Simulation summary

crystal	symmetry	system	method	volume [Å³/atom]
Cs2TlAlCl6	Fm-3m	biaxially strained by +1.5% in the (111) plane	r²SCAN	31.5